Relaxed structures from a DFT study of F on O's site in amorphous Ga-Zn oxide (Ga:Zn = 1:2)

They can include metastable forms and reference structures, such as a clean host or a free molecule. Learned potentials proposed many of the starting structures, and made any amorphous part.

A periodic cell (FGa24O83Zn48, charge +1), relaxed in r2SCAN:
156
Lattice="12.6194 0 0 0 12.6194 0 0 0 12.6194" pbc="T T T"
O 3.102 0.018 0.082
O 8.471 12.125 0.225
Ga 9.947 0.589 0.311
Zn 1.987 1.686 0.319
O 3.151 3.227 0.25
Zn 11.903 10.327 0.301
Zn 3.477 7.428 0.39
O 1.702 8.484 0.39
Ga 2.473 10.857 0.384
F 6.756 9.401 0.602
Zn 4.789 0.527 1.008
Zn 7.828 7.542 0.951
O 11.969 3.712 1.056
O 2.241 5.966 1.103
O 9.473 8.601 1.071
Zn 8.632 10.436 1.06
Ga 6.034 3.632 1.434
Ga 5.061 9.745 1.382
O 11.745 7.056 1.526
Ga 3.122 4.476 1.645
Ga 1.044 7.239 1.629
O 0.836 1.132 1.754
O 10.311 1.41 1.914
O 4.905 5.04 1.868
O 5.392 2.013 2.03
Ga 12 2.171 2.082
O 4.451 8.174 2.08
O 11.903 9.821 2.1
O 5.247 11.405 2.15
Zn 11.421 5.167 2.209
O 2.222 10.865 2.204
O 7.51 3.836 2.505
Ga 10.76 8.472 2.474
O 7.396 6.965 2.724
O 8.159 10.38 2.919
Zn 1.599 12.595 3.041
Zn 0.92 9.779 3.12
O 2.787 3.6 3.194
Zn 5.392 6.399 3.183
Zn 6.881 11.845 3.158
O 7.984 0.685 3.315
Ga 8.049 5.329 3.436
O 9.862 5.345 3.424
O 1.507 7.724 3.389
Zn 4.186 2.321 3.531
Ga 9.723 1.134 3.721
O 0.071 5.287 3.727
Zn 8.044 8.553 3.729
O 3.358 0.619 3.797
Zn 7.315 2.386 3.799
Zn 4.057 11.452 3.844
O 11.939 2.574 3.856
Zn 3.449 8.33 3.864
Zn 1.037 3.606 3.989
O 10.037 8.72 4.139
O 10.666 12.289 4.21
Zn 9.525 10.808 4.29
Zn 10.682 3.94 4.496
O 9.162 2.565 4.849
O 6.736 5.409 4.78
Ga 0.74 6.609 4.804
O 6.536 8.827 4.831
O 3.334 9.999 4.829
O 4.43 6.968 4.85
O 0.364 9.638 4.915
O 5.723 2.283 4.986
O 5.805 11.814 5.012
O 1.229 12.107 4.963
Zn 2.274 1.029 5.472
Zn 11.986 12.277 5.576
O 1.623 2.805 5.678
Zn 6.214 7.132 5.734
Zn 11.372 9.009 5.711
Ga 1.791 10.312 5.802
Ga 6.652 10.335 5.812
O 1.967 5.825 5.919
O 8.444 10.75 5.935
Ga 5.464 0.748 6.005
Zn 6.123 3.968 5.993
O 12.146 7.268 6.104
O 11.086 4.04 6.41
Zn 2.749 4.178 6.36
Zn 3.385 7.009 6.564
Zn 12.563 2.792 6.737
O 11.112 10.7 6.734
O 3.756 0.829 6.771
Zn 9.312 3.229 6.809
O 12.09 0.967 6.958
O 2.147 8.522 7.031
O 4.457 3.799 7.149
Zn 11.276 5.826 7.083
O 7.601 4.077 7.258
O 7.195 7.196 7.403
O 6.166 9.997 7.539
Ga 9.41 10.672 7.506
O 1.677 11.011 7.551
O 6.255 0.625 7.677
Ga 0.687 7.823 8.022
Zn 2.919 12.302 8.114
Ga 7.88 5.652 8.158
Zn 10.874 0.654 8.342
Zn 4.035 2.25 8.293
O 9.72 5.777 8.323
O 4.14 6.556 8.263
Zn 12.441 10.894 8.277
Zn 7.979 0.879 8.398
O 1.003 3.182 8.393
O 9.578 2.19 8.504
O 0.046 6.16 8.5
Ga 7.188 8.74 8.466
O 12.053 9.027 8.612
O 8.986 9.218 8.598
Zn 2.825 9.608 8.608
Zn 5.804 11.578 8.608
O 9.322 12.15 8.552
Zn 5.024 4.928 8.691
Zn 1.014 1.586 9.418
Ga 0.712 4.694 9.376
O 3.94 11.027 9.423
O 2.934 1.077 9.455
O 12.439 12.487 9.487
O 6.679 5.543 9.665
O 1.866 8.295 9.688
Zn 10.53 8.579 9.721
O 4.756 3.263 9.933
Zn 3.089 6.806 9.863
Ga 10.387 5.422 10.017
O 6.159 8.522 9.978
O 7.556 1.628 10.313
Ga 9.207 2.504 10.289
O 2.228 5.108 10.251
O 6.629 11.186 10.261
O 11.843 4.379 10.44
O 9.127 4.255 10.707
Zn 3.804 0.016 10.847
Ga 5.988 6.931 10.799
O 10.076 7.005 10.819
Zn 5.229 10.02 10.823
Ga 5.971 2.373 11.005
Zn 3.348 3.971 11.172
Zn 0.9 8.901 11.208
Ga 0.032 12.48 11.324
O 0.647 1.637 11.431
O 4.288 6.741 11.419
Zn 7.276 12.468 11.407
Zn 7.608 4.912 11.525
O 11.613 9.091 11.476
O 10.283 1.819 11.585
O 5.438 0.764 11.726
O 1.08 10.955 11.786
Zn 11.838 3.075 11.864
O 7.14 6.597 12.178
O 6.486 3.561 12.285
Zn 10.805 7.616 12.428
O 4.092 9.982 12.432
O 11.327 12.084 12.5

A periodic cell (FGa24O83Zn48, charge +1), relaxed in HSE06:
156
Lattice="12.6194 0 0 0 12.6194 0 0 0 12.6194" pbc="T T T"
O 3.105 0.05 0.075
O 8.483 12.121 0.211
Ga 9.948 0.59 0.307
Zn 1.97 1.7 0.322
O 3.14 3.237 0.255
Zn 11.914 10.342 0.3
Zn 3.465 7.412 0.409
O 1.687 8.444 0.403
Ga 2.481 10.908 0.386
F 6.735 9.401 0.604
Zn 4.805 0.527 1.002
Zn 7.811 7.541 0.953
O 11.939 3.702 1.053
O 2.245 5.95 1.127
O 9.465 8.597 1.067
Zn 8.621 10.434 1.054
Ga 6.035 3.634 1.433
Ga 5.04 9.753 1.377
O 11.734 7.056 1.528
Ga 1.034 7.208 1.643
Ga 3.128 4.465 1.659
O 0.834 1.15 1.767
O 10.313 1.395 1.914
O 4.908 5.035 1.877
O 5.389 2.021 2.021
Ga 11.988 2.173 2.083
O 4.442 8.19 2.078
O 11.893 9.822 2.093
Zn 11.413 5.163 2.213
O 2.207 10.88 2.193
O 5.24 11.404 2.151
O 7.505 3.839 2.504
Ga 10.757 8.475 2.46
O 7.404 6.955 2.724
O 8.157 10.378 2.913
Zn 1.603 12.602 3.043
Zn 0.914 9.765 3.104
O 2.807 3.596 3.208
Zn 5.396 6.37 3.215
Zn 6.878 11.83 3.169
O 7.971 0.683 3.278
Ga 8.052 5.324 3.434
O 9.858 5.315 3.433
O 1.503 7.735 3.385
Zn 4.198 2.308 3.53
Ga 9.702 1.113 3.707
O 0.12 5.301 3.666
Zn 8.048 8.551 3.72
O 3.36 0.617 3.811
Zn 7.317 2.377 3.788
O 11.947 2.59 3.846
Zn 3.45 8.327 3.863
Zn 4.064 11.453 3.852
Zn 1.044 3.612 3.987
O 10.038 8.723 4.121
O 10.649 12.285 4.21
Zn 9.53 10.789 4.289
Zn 10.66 3.902 4.503
O 9.154 2.533 4.848
O 6.736 5.405 4.773
Ga 0.736 6.604 4.787
O 6.562 8.825 4.844
O 3.319 10.003 4.823
O 4.441 6.983 4.864
O 0.365 9.658 4.909
O 5.737 2.27 4.993
O 5.813 11.805 5.02
O 1.224 12.125 4.966
Zn 2.282 1.037 5.477
Zn 11.973 12.284 5.57
O 1.62 2.809 5.686
Zn 6.232 7.135 5.737
Zn 11.39 8.994 5.704
Ga 1.781 10.343 5.784
Ga 6.667 10.332 5.818
O 1.98 5.827 5.881
O 8.451 10.754 5.936
Ga 5.473 0.739 6.009
Zn 6.13 3.959 5.994
O 12.106 7.235 6.033
Zn 2.758 4.185 6.329
O 11.08 4.038 6.408
Zn 3.368 7.012 6.571
Zn 12.559 2.786 6.746
O 11.113 10.688 6.735
O 3.769 0.826 6.773
Zn 9.317 3.228 6.819
O 12.067 0.966 6.957
O 4.457 3.799 7.145
Zn 11.275 5.832 7.073
O 2.135 8.513 7.053
O 7.606 4.086 7.255
O 7.202 7.191 7.415
O 6.18 9.986 7.537
Ga 9.416 10.669 7.502
O 1.691 11.012 7.541
O 6.266 0.604 7.672
Ga 0.717 7.836 8.095
Zn 2.936 12.297 8.115
Ga 7.885 5.65 8.163
Zn 4.037 2.252 8.29
O 9.721 5.77 8.328
O 4.127 6.548 8.27
Zn 12.452 10.894 8.262
Zn 10.87 0.65 8.353
Zn 7.982 0.873 8.405
O 0.971 3.184 8.415
O 9.569 2.185 8.514
O 0.069 6.162 8.474
Ga 7.197 8.735 8.468
O 9.321 12.141 8.547
O 12.059 9.029 8.617
O 8.987 9.224 8.597
Zn 2.829 9.611 8.599
Zn 5.819 11.559 8.611
Zn 5.022 4.926 8.688
O 2.933 1.078 9.449
Zn 1.017 1.588 9.432
Ga 0.704 4.703 9.381
O 3.946 11.03 9.417
O 12.44 12.484 9.487
O 6.677 5.544 9.662
O 1.877 8.305 9.71
Zn 10.532 8.594 9.729
O 4.753 3.259 9.94
Zn 3.093 6.799 9.879
Ga 10.378 5.427 10.022
O 6.163 8.518 9.973
O 7.551 1.638 10.314
Ga 9.199 2.509 10.292
O 2.215 5.11 10.261
O 6.625 11.187 10.273
O 11.842 4.407 10.449
O 9.126 4.255 10.708
Zn 3.812 0.029 10.842
Ga 5.993 6.933 10.797
O 10.091 7.011 10.815
Zn 5.23 10.013 10.821
Ga 5.971 2.377 11.009
Zn 3.342 3.973 11.175
Zn 0.912 8.899 11.244
Ga 0.027 12.481 11.318
O 0.636 1.635 11.432
O 4.298 6.764 11.427
Zn 7.282 12.475 11.402
Zn 7.604 4.91 11.522
O 11.62 9.1 11.481
O 10.269 1.824 11.586
O 5.445 0.769 11.722
O 1.083 10.969 11.801
Zn 11.822 3.085 11.858
O 7.161 6.607 12.156
O 6.481 3.565 12.286
Zn 10.804 7.632 12.426
O 4.083 10.018 12.433
O 11.324 12.091 12.488

A periodic cell (FGa24O83Zn48, charge -1), relaxed in r2SCAN:
156
Lattice="12.6194 0 0 0 12.6194 0 0 0 12.6194" pbc="T T T"
O 2.994 0.029 0.114
O 3.052 3.214 0.219
Zn 1.876 1.681 0.336
Zn 3.41 7.715 0.263
Zn 11.736 10.353 0.329
Ga 9.769 0.675 0.409
O 1.562 8.505 0.431
Ga 2.329 10.868 0.438
Zn 8.668 10.079 0.506
O 8.127 12.479 0.547
F 6.58 9.198 0.702
Zn 4.66 0.529 1.039
O 2.308 6.027 1.048
Zn 7.704 7.379 0.991
O 11.919 3.698 1.111
O 9.448 8.179 1.132
Ga 4.948 9.802 1.38
Ga 6.031 3.615 1.471
Ga 3.102 4.494 1.592
O 11.79 6.98 1.556
Ga 1.057 7.194 1.659
O 0.723 1.094 1.759
O 4.889 5.019 1.864
O 10.214 1.444 2.02
O 5.351 2 2.029
Ga 11.927 2.163 2.145
O 4.355 8.217 2.129
O 11.755 9.772 2.111
O 5.308 11.455 2.129
O 2.065 10.872 2.241
Zn 11.383 5.15 2.272
Zn 7.244 11.94 2.318
Ga 10.704 8.342 2.493
O 8.366 10.32 2.509
O 7.47 3.772 2.593
O 7.27 6.913 2.788
Zn 5.239 6.551 3.024
Zn 1.571 12.594 3.044
O 2.729 3.6 3.128
Zn 0.786 9.758 3.105
O 1.488 7.726 3.42
Zn 4.142 2.349 3.546
Ga 7.976 5.293 3.515
O 9.799 5.316 3.455
Zn 7.959 8.662 3.547
O 7.905 0.542 3.564
O 3.313 0.634 3.756
Ga 9.645 1.098 3.818
O 0.062 5.318 3.763
Zn 7.23 2.291 3.859
O 11.923 2.6 3.906
Zn 3.389 8.431 3.9
Zn 4.233 11.56 3.926
Zn 1.016 3.642 4.008
Zn 9.482 10.775 4.1
O 9.987 8.685 4.151
O 10.636 12.257 4.203
Zn 10.591 3.9 4.535
O 6.516 8.922 4.744
Ga 0.754 6.62 4.844
O 4.41 7.023 4.817
O 3.324 10.105 4.83
O 9.116 2.522 4.937
O 6.785 5.358 4.922
O 0.355 9.649 4.933
O 5.624 2.316 4.999
O 1.17 12.158 4.963
O 5.707 11.873 5.232
Zn 2.219 1.076 5.458
Zn 6.245 7.156 5.564
Zn 11.932 12.301 5.581
O 1.586 2.859 5.7
Zn 11.332 9.026 5.666
Ga 1.765 10.432 5.764
Ga 6.629 10.404 5.796
O 8.464 10.662 5.836
O 1.981 5.831 5.96
Ga 5.408 0.818 6.122
Zn 6.114 3.927 6.081
O 12.139 7.289 6.136
O 11.045 4.038 6.415
Zn 2.731 4.163 6.462
Zn 3.399 7.049 6.558
O 11.126 10.721 6.72
O 3.643 0.872 6.752
Zn 12.523 2.803 6.772
Zn 9.302 3.121 6.93
O 12.089 0.963 6.964
O 2.114 8.52 7.048
Zn 11.25 5.809 7.078
O 4.442 3.831 7.223
O 7.337 7.14 7.214
O 7.596 3.994 7.352
Ga 9.416 10.79 7.403
O 6.24 9.925 7.533
O 1.649 11.062 7.542
O 6.037 1.116 7.812
Ga 0.623 7.814 7.969
Ga 7.88 5.609 8.123
Zn 2.978 12.324 8.117
Ga 7.367 8.638 8.222
O 9.704 5.818 8.321
O 4.191 6.68 8.267
Zn 12.419 10.94 8.268
O 9.231 12.328 8.322
Zn 10.844 0.771 8.366
Zn 4.331 2.133 8.358
O 0.89 3.182 8.464
O 0.009 6.152 8.497
O 12.032 9.056 8.592
Zn 2.654 9.623 8.64
Zn 7.491 0.351 8.724
O 9.913 2.424 8.658
Zn 4.978 4.99 8.712
O 9.023 9.404 8.682
Zn 5.56 10.463 9.328
Ga 0.66 4.713 9.425
O 2.941 1.092 9.511
Zn 1.031 1.564 9.455
O 3.767 11.01 9.457
O 12.341 12.49 9.517
O 6.636 5.71 9.598
O 1.755 8.278 9.715
Zn 3.058 6.857 9.831
Zn 10.615 8.576 9.781
O 6.598 8.727 9.931
O 4.772 3.316 9.983
Ga 10.325 5.396 10.018
O 7.04 11.46 10.013
O 2.252 5.119 10.19
Ga 9.148 2.512 10.288
O 7.515 1.642 10.361
O 11.831 4.483 10.566
O 9.019 4.284 10.692
Ga 6.004 7.185 10.726
Zn 8.221 10.007 10.715
O 10.064 7.002 10.789
Zn 3.7 12.512 10.88
Ga 5.929 2.358 11.049
Zn 3.256 3.869 11.109
Zn 0.836 8.908 11.25
O 4.299 7.062 11.311
Zn 7.436 4.936 11.405
Ga 12.463 12.51 11.366
O 0.528 1.639 11.456
O 11.563 9.047 11.54
Zn 7.133 12.508 11.576
O 5.335 0.732 11.716
O 10.158 1.897 11.695
Zn 11.744 3.094 11.904
O 0.891 11.004 11.877
O 7.045 6.617 12.109
O 6.471 3.547 12.32
Zn 10.786 7.501 12.447
O 11.063 12.088 12.476
O 3.861 9.956 12.552

A periodic cell (FGa24O83Zn48, charge -1), relaxed in HSE06:
156
Lattice="12.6194 0 0 0 12.6194 0 0 0 12.6194" pbc="T T T"
O 2.993 0.045 0.106
O 3.035 3.229 0.226
Zn 1.864 1.689 0.333
Zn 3.404 7.702 0.279
Zn 11.756 10.362 0.324
Ga 9.772 0.674 0.409
O 1.557 8.481 0.438
Ga 2.329 10.897 0.439
Zn 8.678 10.069 0.511
O 8.13 12.492 0.54
F 6.567 9.2 0.699
Zn 4.667 0.525 1.03
Zn 7.696 7.377 0.985
O 11.894 3.696 1.11
O 2.31 6.022 1.075
O 9.446 8.162 1.14
Ga 4.941 9.805 1.373
Ga 6.026 3.618 1.469
Ga 3.103 4.489 1.605
O 11.789 6.981 1.562
Ga 1.052 7.183 1.671
O 0.726 1.12 1.771
O 4.888 5.017 1.869
O 10.22 1.431 2.022
O 5.34 2.009 2.015
Ga 11.919 2.17 2.145
O 4.357 8.226 2.129
O 11.747 9.77 2.101
O 5.308 11.452 2.122
O 2.039 10.887 2.23
Zn 11.381 5.152 2.282
Zn 7.255 11.931 2.303
Ga 10.706 8.341 2.486
O 8.372 10.314 2.51
O 7.463 3.775 2.587
O 7.272 6.907 2.783
Zn 5.239 6.554 3.029
Zn 1.575 12.604 3.043
O 2.739 3.604 3.143
Zn 0.776 9.754 3.095
O 1.484 7.738 3.421
O 7.901 0.541 3.548
Zn 4.148 2.344 3.54
Ga 7.974 5.29 3.509
O 9.792 5.296 3.46
Zn 7.969 8.653 3.546
O 0.085 5.335 3.745
O 3.316 0.635 3.764
Ga 9.635 1.088 3.811
Zn 7.236 2.289 3.852
O 11.925 2.622 3.895
Zn 3.391 8.433 3.903
Zn 4.249 11.569 3.932
Zn 1.019 3.653 4.015
O 9.997 8.681 4.143
Zn 9.489 10.767 4.101
O 10.627 12.258 4.206
Zn 10.573 3.88 4.546
Ga 0.761 6.623 4.842
O 4.421 7.037 4.824
O 6.539 8.919 4.752
O 3.313 10.118 4.816
O 9.111 2.503 4.934
O 6.788 5.357 4.915
O 0.358 9.666 4.929
O 5.636 2.309 4.998
O 1.163 12.177 4.962
O 5.716 11.868 5.245
Zn 2.23 1.082 5.463
Zn 6.262 7.155 5.563
Zn 11.924 12.309 5.581
O 1.58 2.86 5.708
Zn 11.348 9.02 5.665
Ga 1.761 10.465 5.742
Ga 6.641 10.4 5.797
O 8.47 10.656 5.837
O 1.996 5.831 5.938
Ga 5.416 0.817 6.12
Zn 6.117 3.923 6.077
O 12.143 7.28 6.126
O 11.038 4.039 6.42
Zn 2.733 4.164 6.451
Zn 3.397 7.048 6.566
O 3.656 0.859 6.747
O 11.125 10.717 6.722
Zn 12.52 2.8 6.785
Zn 9.301 3.124 6.942
O 12.065 0.966 6.968
Zn 11.248 5.81 7.083
O 2.113 8.505 7.056
O 4.443 3.827 7.218
O 7.344 7.138 7.224
O 7.597 4.006 7.347
Ga 9.419 10.785 7.399
O 6.253 9.918 7.529
O 1.661 11.058 7.527
O 6.042 1.117 7.806
Ga 0.631 7.811 7.976
Ga 7.881 5.61 8.127
Zn 3.003 12.307 8.113
Ga 7.377 8.638 8.221
O 9.701 5.809 8.331
O 4.18 6.662 8.278
Zn 12.43 10.938 8.255
O 9.221 12.319 8.31
Zn 10.831 0.763 8.375
Zn 4.337 2.129 8.352
O 0.876 3.184 8.482
O 0.022 6.148 8.486
O 12.041 9.053 8.583
Zn 2.649 9.618 8.633
Zn 7.489 0.351 8.733
O 9.89 2.409 8.669
Zn 4.978 4.98 8.712
O 9.027 9.402 8.677
Zn 5.57 10.448 9.325
Ga 0.652 4.716 9.432
O 2.94 1.081 9.498
Zn 1.034 1.562 9.461
O 3.777 10.999 9.451
O 12.337 12.484 9.517
O 6.635 5.708 9.596
O 1.756 8.282 9.719
Zn 3.052 6.853 9.843
Zn 10.633 8.573 9.778
O 6.595 8.714 9.919
O 4.763 3.31 9.991
Ga 10.316 5.395 10.027
O 7.034 11.463 10.016
O 2.232 5.123 10.212
Ga 9.14 2.515 10.299
O 7.507 1.652 10.366
O 11.823 4.488 10.564
O 9.017 4.283 10.704
Ga 6.001 7.183 10.722
Zn 8.222 10.011 10.706
O 10.081 7.002 10.787
Zn 3.703 12.513 10.871
Ga 5.923 2.36 11.053
Zn 3.258 3.884 11.118
O 4.302 7.075 11.315
Zn 0.848 8.902 11.266
Zn 7.429 4.936 11.404
Ga 12.458 12.509 11.359
O 0.519 1.634 11.454
O 11.572 9.05 11.54
Zn 7.131 12.519 11.573
O 5.334 0.735 11.713
O 10.148 1.897 11.7
Zn 11.732 3.099 11.903
O 0.893 11.014 11.881
O 7.047 6.621 12.098
O 6.455 3.553 12.318
Zn 10.786 7.516 12.447
O 11.064 12.093 12.471
O 3.845 9.972 12.562
